First-principles data

Within PBEsol ΔSCF on HSE06 geometries, a Si atom (bonded to 1 O at 1.63 Å and 3 Si at 2.31 to 2.35 Å; bonded to the added O; 1.1 Å into the Si from the interface) at a Si dangling bond (backed by three Si, a model of the Pb1 centre) with added OH (charge 0; 0.1 Å into the amorphous Si4O5N2 from the interface) in a stack of Si4O5N2/Si(001) stack (remark: atoms' shifts narrowly missed their lab check; one small model of the interface; the frozen core made Si's shifts 12% too large in test molecules) is found to have a Si 2p core-level shift (CLS) referenced to the same atom in the defect-free cell of 0.52 eV, a Si 2p core-level shift in the initial-state approximation, with respect to the same atom in the absence of the defect of 0.42 eV and a final-state term of ΔEB(Si 2p) relative to the same atom in the defect-free model of 0.10 eV.
Within rev-vdW-DF2, the reaction SiCl4* → SiCl3* + Cl* on Si-terminated NiSi2(111) is found to have a TS Si···Cl distance (bond cleavage) of 2.27 Å, a ν_imag of the transition state (magnitude, slab frozen) of 71 cm⁻¹, a net atomic Bader charges summed over the adsorbate in the transition state of -0.52 e and a ZPE difference between transition state and initial state of -0.04 eV.
AlCl3 adsorbed on clean W(110) surface (supercell area of 1.13 nm²) was studied in transition-state theory on r2SCAN+rVV10, where its activation energy for molecular desorption from the Arrhenius equation at 250 °C equals 2.61 eV, its log10 of the pre-exponential factor for molecular desorption in s⁻¹ at 250 °C equals 16.5, its base-10 logarithm of the rate constant for desorption of the intact molecule in s⁻¹ at 150 °C equals -14.6, its base-10 logarithm of the rate constant for desorption of the intact molecule in s⁻¹ at 250 °C equals -8.7, its base-10 logarithm of the rate constant for desorption of the intact molecule in s⁻¹ at 350 °C equals -4.7 and its base-10 logarithm of the rate constant for desorption of the intact molecule in s⁻¹ at 450 °C equals -1.8.
Within DFT (r2SCAN), an O atom (bonded to 2 In and 1 Ga; 2.39 Å from the defect) at interstitial H (charge -1; as H on metal; nearest metals Ga at 1.6 Å, Ga at 2.0 Å, In at 2.6 Å, Zn at 3.5 Å and Zn at 3.5 Å) in amorphous InGaZnO4 generated with a cooling rate of 270 K/ps (remark: not checked against measurements; a learned potential made the glass; usually not the lowest form at this charge; without the cell's charged background, about 0.2 eV higher per unit of positive charge; with the core hole its sign may differ) is found to have an initial-state oxygen 1s core-electron binding energy minus its mean value in the film without defects of -0.16 eV and an initial-state ΔBE(O 1s) vs. the same atom without the defect of -0.06 eV.
the product complex of the gas-phase protolysis Rh(C2H4)2(acac) + CH3OH → Rh(C2H4)2(CH3O) + Hacac (singlet; Hacac: acetylacetone (enol), acac: acetylacetonate) was studied in ωB97X-D3(BJ), where its r(H–O) for the bond made in the reaction equals 1.00 Å and its Mayer bond index of the H-O bond that the reaction creates equals 0.89.
Tetrakis(dimethylamido)hafnium adsorbed on a full inhibitor layer of bis(dimethylamino)dimethylsilane (bound by SiMe2(NMe2)2 + H* → SiC4H12N* + C2H7N; 1.7 per nm²), less one molecule per cell, on a-HfO2 slab with 6.7 surface OH per nm² (supercell area of 1.19 nm²) was studied in transition-state theory on rev-vdW-DF2//r2SCAN+rVV10 (remark: not checked against measurements; one patch of a glass that a learned potential made; with estimated vibrations), where its activation energy for molecular desorption from the Arrhenius equation at 250 °C equals 1.11 eV, its base-10 logarithm of the rate constant for desorption of the intact molecule in s⁻¹ at 150 °C equals 5.9, its base-10 logarithm of the rate constant for desorption of the intact molecule in s⁻¹ at 250 °C equals 8.4 and its base-10 logarithm of the rate constant for desorption of the intact molecule in s⁻¹ at 350 °C equals 10.1.
indium-doped Si3Ge (P-4m2) containing 2.5×10²⁰ cm⁻³ of substitutional In_Si (0.694% of that sublattice) (ordered alloy, periodic array of neutral dopants, site beside 2 Si and 2 Ge, at the undoped r2SCAN lattice, site symmetry mm2, no spin-orbit coupling) was studied in DFT (r2SCAN) (remark: not checked against measurements; another form is close in energy, and other methods may prefer it), where its energy shift upon doping of the lowest component of the split valence band maximum equals -0.212 eV, its share of the valence-band-edge spectral weight in the lowest split level equals 17 %, its change in energy with doping of the next-to-lowest level arising from valence band edge splitting equals 0.096 eV and its spectral weight carried by the second-lowest component of the split valence band maximum equals 80 %.
Within r2SCAN+rVV10, the reaction O-H* + Ru(EtCp)(NC4H4) → O-Ru(EtCp)* + pyrrole (Ru(EtCp)(NC4H4) = (ethylcyclopentadienyl)(pyrrolyl)ruthenium) on hydroxylated monoclinic ZrO2(-111), with 4.5 bridging OH per nm² (1.33 nm² cell) (remark: this method missed its lab check on barriers; a higher saddle may lie on the way; a lower path may exist) is found to have an Ea from the adsorbed state of 1.62 eV and an apparent activation energy relative to the separated reactants of -0.05 eV.